r2SCAN run on amorphous InZnO_x (In/Zn = 1/3), O atom (bonded to 1 In and 3 Zn; 1.85 Å from the defect) at interstitial H (charge -1; as a hydroxyl; nearest metals Zn at 2.2 Å, Zn at 2.4 Å, Zn at 2.4 Å, In at 2.6 Å and Zn at 2.7 Å) (remark: such values missed their lab check; a learned potential made the glass; it may ionize in a larger cell; metals trap two of the electrons, and in HSE06 such forms are almost never as stable as charge +1; includes a lasting rearrangement of the glass) finished: nuclear quadrupole coupling constant C_Q of ¹⁷O = 3.13 MHz, EFG asymmetry parameter η = 0.71
scalar-relativistic r2SCAN run on pair of neutral B and Fe atoms in vacuum, lowest electronic state found finished: energy of the next electron configuration found above the lowest at 0.8 Å separation = 0.28 eV, energy of the next electron configuration found above the lowest at 1.1 Å separation = 0.89 eV, energy of the next electron configuration found above the lowest at 1.2 Å separation = 0.48 eV, energy of the next electron configuration found above the lowest at 1.3 Å separation = 0.14 eV, energy of the next electron configuration found above the lowest at 1.4 Å separation = 0.15 eV, energy of the next electron configuration found above the lowest at 1.5 Å separation = 0.33 eV
HISS run on 4H-SiC, Se(C), on the hexagonal site of C, net spin 0 μB at charge +2 and 1 μB at charge +1 (remark: such barriers missed their lab check, and real ones can be far lower) finished: classical activation energy for hole capture at charge +1, from the CC diagram = 1.85 eV
r2SCAN+rVV10 run on ZrO2 in the polar orthorhombic Pca2_1 structure doped with Si at 3.12% of cation sites and containing uncompensated O vacancies at 3.12% of O sites, stress-free, one quasi-random Zr31SiO62 cell, uniform polarization reversal with the polar and spacer layers swapping roles (remark: this method missed its lab check; real films switch at far lower fields) finished: intrinsic coercive field from max. dE/dP along the path, forward switching = 9.8 MV/cm, backward intrinsic coercive field (maximum-slope estimate from the switching path) = 5.9 MV/cm
HSE06-D3(BJ)//r2SCAN+rVV10 run on amorphous SiO2 with 4.1 OH per nm², reaction O-[C5H13O2Si]* + HfCl4 → O-HfCl3* + [C5H13O2Si]Cl at a full inhibitor layer of trimethoxy(propyl)silane (bound by Si(nPr)(OMe)3 + H* → SiC5H13O2* + CH4O; 2.8 per nm²), 1.45 nm² cell (remark: not checked against measurements; one patch of a glass that a learned potential made; the slab has a lower form) finished: energy of the transition state with respect to the separated reactants = 1.85 eV, transition-state energy relative to the adsorbed state = 2.78 eV, E(separated products) − E(separated reactants) = -0.29 eV
transition-state theory on rev-vdW-DF2//r2SCAN+rVV10 (no better than guessing on published processes) run on bare Ru(0001) versus amorphous SiO2 with 4.1 F per nm², initial uptake of tricarbonyl(trimethylenemethane)ruthenium after the inhibitor aniline (100 Pa; a layer with a one-molecule gap in each cell wherever it stays), precursor at 10 Pa (remark: this method missed its lab check on sticking probabilities; first steps on ideal surfaces, not a film's selectivity; one patch of a glass that a learned potential made; the slab has a lower form; this approach missed its lab check on selectivity; uptake on Ru(0001) may be too high; uptake on fluorinated SiO2 may be too low) finished: log10 of the uptake rate on Ru(0001) over that on fluorinated SiO2 (150 °C) = 22.4, log10 of the uptake rate on Ru(0001) over that on fluorinated SiO2 (250 °C) = 18.8, log10 of the uptake rate on Ru(0001) over that on fluorinated SiO2 (350 °C) = 16.3
r2SCAN run on Ge3≡Ge• dangling bond near the Al2O3/Ge(001) interface, 0.6 Å into the Ge from interface 2, the lower (001) face of Ge against Al2O3, total charge 0, reaction: Ge• + H2O → Ge-OH + H (remark: one path at one site in one model; the bonds that change differ from those named; the released atom ends up bonded, not free; not checked against measurements) finished: ΔE_TS vs. DB⁰ + H2O(g) = -0.48 eV
rev-vdW-DF2//r2SCAN+rVV10 run on clean Cu(111), reaction tBuCOOH → O2CtBu* + H* (by O-H scission; tBuCOOH = pivalic acid), 0.88 nm² cell (remark: r2SCAN+rVV10 missed its lab check on barriers) finished: transition-state energy relative to the adsorbed state = 0.72 eV, energy of the transition state with respect to the separated reactants = 0.13 eV
r2SCAN+rVV10 run on w-GaN(0001) capacitor (Ni(111) electrodes, shorted, V = 0), 8 cation planes thick, fcc Ni strained to fit the film, abrupt single-domain model, planes counted from the interface that the polarization points away from (remark: not checked against measurements) finished: Fermi-level density of states of cation layer 1 = 0.019 per eV per cation, Fermi-level density of states of cation layer 2 = 0.0025 per eV per cation, Fermi-level density of states of cation layer 3 = 0.00041 per eV per cation, Fermi-level density of states of cation layer 4 = 0.00020 per eV per cation, Fermi-level density of states of cation layer 5 = 0.00066 per eV per cation, Fermi-level density of states of cation layer 6 = 0.0034 per eV per cation
r2SCAN+rVV10 run on amorphous SrTiO3, reaction Ti-O + H2O → Ti-OH + H-O of one molecule with one Ti-O bond, at one 1.78 Å bond picked as typical, with the attacked Ti bonded to 4 O, and the leaving O to 1 Ti and 3 Sr at angles of 99°, 108° and 133° to the bond, at the transition state (remark: a learned potential made the glass; other bonds change too; the attacked bond doesn't fully break) finished: net atomic charge on the attacked Ti (Bader) = 2.17 e, Bader charge q(O) of the leaving atom = -1.34 e, atoms-in-molecules (AIM) net charge of the molecule's oxygen = -1.38 e, net atomic charge of the transferred H from Bader analysis = 0.61 e
r2SCAN run on amorphous In-Ga-Zn-O (In:Ga:Zn = 2:1:2), In atom (with a share of the trapped electrons; neighbours O at 2.11, 2.14, 2.18, 2.22 and 2.43 Å; nearest metal In at 2.79 Å; 3.56 Å from the defect) at an O vacancy holding one H (charge -1; as H on metal; the missing O was bonded to 1 In, 1 Ga and 1 Zn; nearest metals Ga at 1.9 Å, Zn at 1.9 Å, In at 2.2 Å, In at 3.5 Å and Ga at 3.5 Å) (remark: not checked against measurements; a learned potential made the glass; it may ionize in a larger cell; metals trap two of the electrons, and in HSE06 such forms are almost never as stable as charge +1; without the cell's charged background, about 0.2 eV higher per unit of positive charge; with the core hole its sign may differ) finished: initial-state indium 1s core-electron binding energy minus its mean value in the film without defects = 0.04 eV, initial-state ΔBE(In 1s) vs. the same atom without the defect = -0.16 eV
r2SCAN+rVV10 run on clean Ru(0001), reaction Hf(NMe2)4 → Hf(NMe2)3* + NMe2* (Hf(NMe2)4 = tetrakis(dimethylamido)hafnium), 1.01 nm² cell (remark: not checked against measurements) finished: ΔE, separated reactants → adsorbed products = -3.94 eV
HSE06 on r2SCAN geometries run on amorphous In-Ga-Zn-O (In:Ga:Zn = 5:1:6), In atom (bonded to 6 O; 3.42 Å from the defect) at interstitial H (charge -1; as H on metal; nearest metals Zn at 1.7 Å, Zn at 1.8 Å, In at 2.6 Å, In at 2.9 Å and Ga at 3.0 Å) (remark: such values missed their lab check, which had only other elements; a learned potential made the glass; usually not the lowest form at this charge) finished: ¹¹⁵In NMR quadrupolar coupling parameter C_Q = 306 MHz
r2SCAN-D4//ωB97X-D3(BJ) run on gas-phase dissociative ionization e⁻ + Ta(NtBu)Cl → TaCl⁺ + NtBu + 2 e⁻ (remark: not checked against measurements) finished: reaction threshold energy from thermochemistry at 0 K = 13.26 eV
r2SCAN on r2SCAN+rVV10 geometries run on amorphous-phase HfO2, reaction Hf-O + H2 → Hf-H + H-O of one molecule with one Hf-O bond, lowest found in a search over such bonds (remark: barely checked against measurements; a learned potential made the glass; probably about 0.2 eV too low, to judge by coupled cluster on molecules; the search is unsure in glasses with a metal; the attacked bond doesn't fully break; a higher saddle may lie on the way) finished: transition-state energy relative to the gas-phase molecule and pristine glass = 0.74 eV
HSE06 (partly with r2SCAN force constants) + T-matrix and Boltzmann transport run on wurtzite ZnO [P63mc], As on Zn's site, charge +3, no free-carrier scattering, 1e20 defects/cm³ (remark: the same calculation in r2SCAN missed its lab check on dopants that give free carriers; the defect's scattering is probably a little low; the longest shear waves are probably too slow) finished: average rate of phonon scattering by defects at 0.5 THz = 0.052 ns⁻¹, average rate of phonon scattering by defects at 1 THz = 0.86 ns⁻¹
LDA run on wurtzite AlN with 16.7% Zn and 16.7% Ti on the cation sublattice, (0001) film at -2% biaxial strain, one quasi-random Al32Zn8Ti8N48 cell (remark: not checked against measurements) finished: a-axis lattice parameter = 3.080 Å, unit-cell dimension along the c axis = 5.071 Å
r2SCAN run on InP [F-43m], Frank partial of vacancy type, Burgers vector 1/3⟨111⟩, line along ⟨110⟩, fault plane (111), lowest core structure found, dipole array with cores 18 Å apart (remark: not checked against measurements) finished: prelogarithmic factor Kb²/4π = 0.290 eV/Å, average excess volume per unit length of the In-core and P-core dislocations = 2.1 Å³/Å
transition-state theory on r2SCAN+rVV10 run on NiSi(010) without adsorbates, in the Pnma convention that takes b as the shortest axis, reaction HfCl4 → HfCl3* + Cl* at a full inhibitor layer of aniline (bound by aniline → C6H6N* + H*; 2.7 per nm²), less one molecule per cell,, 1.13 nm² cell, gas at 10 Pa (remark: not checked against measurements; other bonds change too; the product can fall back, so it assumes a further step that takes 1 s; the slab has a lower form; with estimated vibrations) finished: log₁₀ of the net reaction rate per surface site (s⁻¹) at 150 °C, side reactions ignored = -1.6, log₁₀ of the net reaction rate per surface site (s⁻¹) at 250 °C, side reactions ignored = -2.4, log₁₀ of the net reaction rate per surface site (s⁻¹) at 350 °C, side reactions ignored = -4.1
HSE06 on r2SCAN geometries run on amorphous In-Ga-Zn-O (In:Ga:Zn = 1:1:4), O atom (bonded to 1 Ga and 3 Zn; 3.95 Å from the defect) at interstitial H (charge -1; as a hydroxyl; nearest metals In at 2.5 Å, Zn at 2.7 Å, Zn at 2.7 Å, Zn at 2.7 Å and Zn at 2.7 Å) (remark: such values missed their lab check; a learned potential made the glass; metals trap two of the electrons, and in HSE06 such forms are almost never as stable as charge +1; includes a lasting rearrangement of the glass) finished: nuclear quadrupole coupling constant C_Q of ¹⁷O = 1.39 MHz
ωB97M-V/SMD//B3LYP-D4 run on Ge-Si bond breaking by F⁻(aq) in SiGe modeled as a Ge(SiH3)(OH)2-SiH3 cluster, 6 further explicit waters, etchant at 1 mol/L, direct path with no adduct (remark: this method missed its lab check; the change with temperature is unreliable; ωB97M-V's barriers for Ge and SiGe are far above those from measured etch rates) finished: largest free energy barrier at 80 °C measured from the reactants or any preceding minimum = 130.1 kJ mol⁻¹, decadic logarithm of the Eyring–Polanyi rate per bond in s⁻¹ at 80 °C with etchant at 1 mol dm⁻³ = -6.4
RPBE + transition-state theory with r2SCAN vibrations run on single Si vacancy at the mixed Si/Zr-terminated ZrSi(111) surface (CrB type), ideal cut, lowest-energy termination (remark: the same calculation in r2SCAN missed its lab check on pure metals' adatoms) finished: log10[D_d (cm²/s)] across [1-10] at T = 300 °C = -27.5, log10 of the surface mass-transport diffusivity δD (cm³/s) at 100 °C across [1-10], stoichiometric crystal = -77.4, log10 of the surface mass-transport diffusivity δD (cm³/s) at 300 °C across [1-10], stoichiometric crystal = -53.3, log10 of the surface mass-transport diffusivity δD (cm³/s) at 400 °C across [1-10], stoichiometric crystal = -46.6
LDA run on Ruddlesden-Popper phase Sr3Ti2O7 with 1 Al-for-Ti and 1 Nb-for-Ti substitutions per 2 formula units, lowest arrangement found, stress-free, space group Amm2, the ideal Ruddlesden-Popper cell's axes a ≤ b (remark: the same calculation in r2SCAN+rVV10 missed its lab check) finished: wavenumber of the soft transverse optical phonon polarised along a = 147 cm^-1, frequency of the b-polarised soft phonon = 147 cm^-1, soft TO mode frequency for E ∥ c = 199 cm^-1, a-axis soft-mode contribution normalized to the a-axis ionic dielectric constant = 0.26, fraction of the b-axis ionic permittivity due to the soft mode = 0.26, relative weight of the soft mode in the phonon part of the permittivity (E ∥ c) = 0.31
HSE06 run on β-Si3N4, Nb(Si), in its lowest form at each charge (remark: not checked against measurements) finished: charge-state transition level (0/1-) referenced to the VBM = 3.92 eV, dε(0/-1)/dP, referenced to the VBM = 9 meV/GPa, pressure coefficient of the (0/-1) transition level relative to the conduction band, as depth below the CBM = 5 meV/GPa